Computed values

According to LAK on r2SCAN geometries, an O atom (bonded to 2 Ga and 1 Zn; 3.03 Å from the defect) at an O vacancy (charge 0; the missing O was bonded to 2 Ga and 2 Zn; nearest metals Ga at 1.5 Å, Zn at 1.6 Å, Zn at 2.3 Å, Ga at 2.7 Å and Ga at 3.5 Å) in amorphous InGaZnO_x (In/Ga/Zn molar ratio 1/3/6) (remark: such values missed their lab check; a learned potential made the glass) has a ¹⁷O quadrupole coupling C_Q (eQV_zz/h) of 3.41 MHz. According to LAK on r2SCAN geometries, an O atom (bonded to 4 In; 2.84 Å from the defect) at an O vacancy with one H 3.1 Å away (charge -1; as H on metal; the missing O was bonded to 4 In; the metals nearest to the vacant site are In at 1.7 Å, In at 1.9 Å, In at 2.2 Å, In at 3.1 Å and In at 3.7 Å) in amorphous InGaZnO_x (In/Ga/Zn molar ratio 10/1/1) (remark: such values missed their lab check; a learned potential made the glass; it may ionize in a larger cell; metals trap two of the electrons, and in HSE06 such forms are almost never as stable as charge +1) has a ¹⁷O quadrupole coupling C_Q (eQV_zz/h) of -1.26 MHz. According to HSE06 on r2SCAN geometries, an O atom (bonded to 1 In and 3 Zn; 3.04 Å from the defect) at interstitial H (charge -1; as H on metal; nearest metals Zn at 1.6 Å, In at 1.9 Å, Zn at 2.4 Å, Zn at 3.1 Å and Zn at 3.4 Å) in amorphous indium-zinc oxide (1:3 In:Zn) (remark: such values missed their lab check; a learned potential made the glass; usually not the lowest form at this charge) has a ¹⁷O quadrupole coupling C_Q (eQV_zz/h) of -3.79 MHz. At the HSE06 on r2SCAN geometries level, an O atom (bonded to 3 In and 1 Ga; to 2 In and 1 Ga without the defect; 3.59 Å from the defect) at an O vacancy (charge 0; the missing O was bonded to 2 In, 1 Ga and 1 Zn; nearest metals Zn at 1.7 Å, In at 2.1 Å, In at 2.1 Å, Ga at 2.5 Å and In at 3.3 Å) in amorphous InGaZnO_x (In/Ga/Zn molar ratio 1/2/1) (remark: such values missed their lab check; a learned potential made the glass) shows a ¹⁷O quadrupole coupling C_Q (eQV_zz/h) of -2.90 MHz. At the HSE06 on r2SCAN geometries level, an O atom (bonded to 1 Ga and 3 Zn at 1.87 to 2.12 Å) in amorphous gallium-zinc oxide (1:1 Ga:Zn) (defect-free, quenched sample 8) (remark: such values missed their lab check; a learned potential made the glass) shows a ¹⁷O quadrupole coupling C_Q (eQV_zz/h) of 2.50 MHz. At the LAK on r2SCAN geometries level, an O atom (bonded to 3 In; 3.20 Å from the defect) at an O vacancy (charge 0; the missing O was bonded to 2 In and 2 Ga; nearest metals Ga at 1.7 Å, Ga at 1.8 Å, In at 2.0 Å, In at 2.4 Å and In at 3.5 Å) in amorphous InGaZnO_x (In/Ga/Zn molar ratio 3/2/1) (remark: such values missed their lab check; a learned potential made the glass; includes a lasting rearrangement of the glass) shows a ¹⁷O quadrupole coupling C_Q (eQV_zz/h) of 5.65 MHz. At the LAK on r2SCAN geometries level, an O atom (bonded to 2 Ga and 1 Zn; 3.24 Å from the defect) at interstitial H (charge +1; as a hydroxyl; nearest metals Ga at 2.4 Å, Zn at 2.5 Å, Zn at 2.6 Å, Ga at 2.8 Å and Ga at 3.1 Å) in amorphous gallium-zinc oxide (2:1 Ga:Zn) (remark: such values missed their lab check; a learned potential made the glass) shows a ¹⁷O quadrupole coupling C_Q (eQV_zz/h) of 4.67 MHz. According to HSE06 on r2SCAN geometries, an O atom (bonded to 2 Ga; 2.53 Å from the defect) at an O vacancy (charge 0; the missing O was bonded to 3 Ga; nearest metals Ga at 1.6 Å, Ga at 1.6 Å, Ga at 2.9 Å, Zn at 3.7 Å and Ga at 3.7 Å) in amorphous gallium-zinc oxide (5:1 Ga:Zn) (remark: such values missed their lab check; a learned potential made the glass) has a ¹⁷O quadrupole coupling C_Q (eQV_zz/h) of -5.23 MHz.